DFT results

Compound & Case & Functional & Remark & Result \\
\hline
elementary step MoH$_2$* + H* → MoH* + H$_2$* on Mo(111) & - & RPBE//rev-vdW-DF2 & the top lies below the separated reactants or products & activation barrier from reactants adsorbed at infinite separation 0.99 eV \\
fluorinated monoclinic HfO$_2$(-111) surface (18.3 F/nm²) & surface Hf atom (bonded to 3 F and 4 O; 2.7 Å below the surface's top heavy atom; one of 3 alike) & r2SCAN ΔSCF on r2SCAN+rVV10 geometries & its lab check passed, but had no case like this; the surface is metastable, as it has a lower form; its calibration, in a metal, may not carry over; less sure for a transition metal in a compound & binding energy E$_b$ of the hafnium 4f7/2 level with respect to the vacuum level on a scale anchored to one measured peak 24.60 eV \\
gallium arsenide & fluorine substitutional on arsenic (FAs), charge +1, spin 1/2, about Cs symmetry, nucleus: Ga with 4 As at 2.45 to 2.47 Å, 4.06 Å from the atom with the most spin & HSE & this charge is never the stable one; the isotropic part lacks core polarization & smallest-magnitude principal value of the ⁶⁹Ga hyperfine tensor 97.0 MHz; ⁶⁹Ga A-tensor eigenvalue of intermediate magnitude 98.7 MHz; principal value of A(⁶⁹Ga) with the greatest magnitude 113 MHz \\
amorphous indium gallium zinc oxide with an atomic ratio of In:Ga:Zn = 1:3:2 & O atom (neighbours Ga at 1.83 Å (which has 4 O), Ga at 1.87 Å (4 O), Zn at 2.02 Å (4 O); 1.45 Å from the defect) at an O vacancy (charge +1; the missing O was bonded to 2 Ga and 1 Zn; nearest metals Ga at 1.6 Å, Zn at 1.9 Å, Ga at 2.5 Å, Ga at 3.0 Å and In at 3.5 Å) & LAK on r2SCAN geometries & not checked against measurements; a learned potential made the glass; it may ionize in a larger cell; this form is never the stable one in HSE06 & isotropic ¹⁷O hyperfine constant a$_{iso}$ -115 MHz; smallest-magnitude ¹⁷O A-tensor principal component -106 MHz; ¹⁷O hyperfine principal value (intermediate in magnitude) -107 MHz; ¹⁷O hyperfine tensor eigenvalue of greatest magnitude -131 MHz \\
gas-phase reaction In(allyl)Me2 → InMe2 + allyl & - & r2SCAN-D4//PBE0-D3(BJ) & not checked against measurements & bond-breaking enthalpy at 298 K 175.9 kJ/mol \\
initially clean amorphous InGaZnO$_4$ with 12.0 adsorbed H atoms per nm² & periodic surface cell, 1.16 nm² in area & r2SCAN+rVV10 & a rebuilt layer, which a real surface needn't reach; one patch of a glass that a learned potential made & mean Bader charge before modification of surface Ga bonded to 1 H of the added atoms 1.89 e; post-modification mean Bader charge of surface Ga bound to 1 added H 1.65 e; initial mean bond distance to back-bonded O neighbors, intact bonds, for surface Ga that takes up 1 added H 1.881 Å; average length of the unbroken Ga–O back bonds after surface modification, for surface Ga atoms with 1 added H attached 1.889 Å \\
cyclic C(CHCH$_3$)CHCHCHCH adsorbed on Si-terminated NiSi$_2$(111) & - & detailed balance with unit sticking on rev-vdW-DF2 & this method missed its lab check on binding energies & common logarithm of the desorption rate coefficient k$_{des}$ in s⁻¹ at 200 °C -4.0; common logarithm of the desorption rate coefficient k$_{des}$ in s⁻¹ at 300 °C 0.0; common logarithm of the desorption rate coefficient k$_{des}$ in s⁻¹ at 400 °C 2.8 \\
HfCp2Cl2 adsorbed on amorphous SiO2 with 4.1 Si-CH3 per nm² & undissociated, 0.69 molecules/nm² & ωB97M-V//r2SCAN+rVV10 & not checked against measurements; one small patch, and a learned potential made the glass & E$_{slab}$+ads − E$_{slab}$ − E$_{ads}$,free -0.79 eV \\